With r2SCAN, we obtain for Os on W's site in WSi2 (space group I4/mmm) (rich limits set by the pure elements or spontaneous vacancies, ignoring other compounds) (remark: not checked against measurements; may not be converged with the cell's size) a solution energy (W-rich, Os from bulk Os) of 0.74 eV and a solution energy (Si-rich, Os from bulk Os) of -0.20 eV.
Calculations on Ru on N's site in Ta5N6 (space group P63/mcm) with PBEsol on r2SCAN geometries (remark: not checked against measurements) yield a solution energy (against bulk Ru and N2) of 4.58 eV.